DFT results

We ran r2SCAN meta-GGA on O-site vacancy in amorphous quaternary In–Ga–Zn–O, In:Ga:Zn = 1:1:2 (mean over O sites bonded to 2 In + 2 Zn) (remark: a learned potential made the glass; not checked against measurements) and found that its ΔE relative to the O-site average, q = +2 is -0.14 eV. When the etch step *WOF3 + *F → WOF4(g) (the W is an adatom, and takes F from the terrace) on W(110) with 3.5 F per nm² on its terrace (1.13 nm² cell) is calculated with r2SCAN+rVV10, the ZPE correction to the activation energy is -0.01 eV and the zero-point vibrational energy correction to the reaction energy, final state the separated products is 0.00 eV. We ran ωB97M-V/SMD//B3LYP-D4 on the H3O⁺-assisted cleavage of the Si–N bond of Si(OH)3-N(SiH3)2 (a Si3N4 model cluster) by HF in water (3 further explicit waters, etchant at 1 mol/L, its parts already together, associative path) (remark: this method missed its lab check; ωB97M-V's Si-N barriers are far below those from measured etch rates) and found that its overall free-energy barrier ΔG‡ (25 °C, largest climb from the reactants or any earlier minimum) is 53.2 kJ mol⁻¹ and its log10 of the Eyring rate constant per bond (s⁻¹) at 25 °C and 1 M preassociated etchant is 3.5. When a Cl atom (bonded to B; one of 3 alike) of intact adsorbed BCl3 on silicon (100) surface (2×1) whose dimers each carry one hydrogen atom and one NH2 group, with all the groups on the same side of the row (coverage 0.85 per nm²) is calculated with PBEsol ΔSCF on r2SCAN+rVV10 geometries (remark: not checked against measurements), the ΔE_B(Cl 2p3/2) relative to B-bonded Cl in BCl3 gas is -3.42 eV. When an O atom (of a hydroxyl; neighbours In at 2.17 Å (which has 5 O), In at 2.34 Å (6 O), In at 2.59 Å (7 O); H at 0.980 Å; 0.98 Å from the defect) at interstitial H (charge +1; as a hydroxyl; nearest metals In at 2.7 Å, In at 2.7 Å, In at 2.9 Å, Ga at 2.9 Å and In at 3.0 Å) in a-InGaO (In:Ga = 1:1) is calculated with r2SCAN ΔSCF (remark: a learned potential made the glass; without the cell's charged background, about 0.2 eV higher per unit of positive charge), the O 1s XPS binding energy shift vs. the mean over O atoms in the defect-free film is 1.15 eV. When the decomposition of surface-bound HCOOH to surface-bound COOH and H on Mo(110) with 5.3 coadsorbed Cl atoms per nm² (1.12 nm² cell) is calculated with rev-vdW-DF2 (remark: this method missed its lab check on clean surfaces' barriers; the barrier may be too high, as the path starts above the reactants' lowest state; the layer rearranges into a higher form than its reference, and a lower one may exist), the activation energy of the reverse reaction from the separately adsorbed products is 0.89 eV and the transition-state destabilization relative to the clean surface, both energies referenced to the gas (positive = less stable) is 0.58 eV. We ran scalar-relativistic r2SCAN on an isolated pair of neutral Nb and Ta atoms (lowest electronic state found) and found that its E(HOMO) at a distance of 0.8 Å is -5.05 eV, its E(HOMO) at a distance of 0.9 Å is -5.82 eV, its E(HOMO) at a distance of 1 Å is -5.32 eV, its E(HOMO) at a distance of 1.1 Å is -5.05 eV, its E(HOMO) at a distance of 1.2 Å is -4.90 eV and its E(HOMO) at a distance of 1.3 Å is -3.97 eV. When the Σ5 (210)[001] symmetric tilt grain boundary in bcc Ta is calculated with PBEsol + Landauer transport (remark: the same calculation in r2SCAN missed its lab check; may include another fault beside the boundary; may depend on the cell's size), the AR is 1.15 fΩ m², the ⟨R⟩, average electron reflection probability is 67.2 % and the area-normalised Landauer conductance, G/A is 0.5864 ×10¹⁵ S/m². When the gas-phase reaction GeBr4 + H2O → GeBr3(OH) + HBr is calculated with PBE0-D3(BJ), the magnitude of the imaginary frequency at the transition state is 185 cm-1, the breaking O-H bond length in the transition state is 1.103 angstrom, the breaking Ge-Br bond length in the transition state is 2.997 angstrom, the Br···H separation in the TS structure for the nascent bond is 1.799 angstrom and the Ge···O separation in the TS structure for the nascent bond is 1.894 angstrom. We ran B2GP-PLYP-D3(BJ)//ωB97X-D3(BJ) on ZnCl(NC4H8) → ZnCl + NC4H8 (gas phase) (ligand: pyrrolidino) (remark: not checked against measurements) and found that its bond dissociation energy at 0 K is 2.84 eV. When gaseous TiCpH2⁻ (triplet, anion of: (cyclopentadienyl)dihydridotitanium) is calculated with ωB97X-D3(BJ), the Hirshfeld charge on Ti is -0.02 e, the Hirshfeld charge of the cyclopentadienyl ligand is -0.41 e, the Hirshfeld net atomic charge of each hydrogen atom bonded only to the central titanium atom is -0.28 e, the Hirshfeld spin population on the Ti atom is 1.77, the Hirshfeld spin on Cp is 0.20 and the spin population (Hirshfeld) of each terminal hydrogen attached to the central titanium is 0.01. When the reaction H2(g) + F* → H* + HF(g) (exchange with a surface group; the two bonds swap partners) at a surface Ge atom on (111) face of germanium capped with fluorine atoms (1.25 nm² cell) is calculated with RPBE//r2SCAN+rVV10 (remark: not checked against measurements; a state may be no true minimum), the E_a,rev (from adsorbed products) is 1.61 eV. When wurtzite AlN with a La cation site fraction of 8.33% and every dopant column along c fully occupied (stress-free, Al44La4N48 cell, single domain) is calculated with HSE06 hybrid DFT (remark: not checked against measurements), the piezoelectric coefficient e33 is 1.06 C/m2, the piezoelectric coefficient e31 is -0.51 C/m2, the piezoelectric coefficient e15 is -0.48 C/m2 and the e31,f piezoelectric coefficient of a substrate-clamped film is -0.78 C/m2. We ran DFT (PBEsol) on wurtzite GaN co-doped with Mg (12.5% of cation sites) and Hf (12.5% of cation sites) (stress-free, one quasi-random Ga36Mg6Hf6N48 cell, single domain) (remark: the same calculation in r2SCAN+rVV10 missed its lab check) and found that its d33 piezoelectric coefficient is 8.6 pm/V, its d31 piezoelectric coefficient is -3.5 pm/V, its d15 piezoelectric coefficient is -3.4 pm/V and its film piezoelectric modulus d33,f under substrate clamping, along c is 5.71 pm/V. We ran LDA on rescaled PBEsol geometries on the [001] step on the (110) surface of cubic Cu in Fm-3m (unreconstructed, one layer high, from the vicinal (430) surface with terraces 8.8 Å wide) (remark: rough, as it depends on the slab's thickness; such dipoles came out smaller than the few measured ones) and found that its electric dipole moment of one repeat length of step (positive for work function change ΔΦ < 0) is 0.023 D. When an added O atom (bonded to 2 Si at 1.61 to 1.64 Å with an angle of 127°; 0.6 Å into the amorphous Si3N4 from the interface) at an N dangling bond (backed by two Si) with O in place of the N (charge 0; 0.6 Å into the amorphous Si3N4 from the interface) in a stack of Si3N4 on Si(001) is calculated with HSE06 ΔSCF (remark: atoms' shifts narrowly missed their lab check; one small model of the interface), the O 1s BE (vs. Si VBM, calibrated to one measured peak) is 531.53 eV.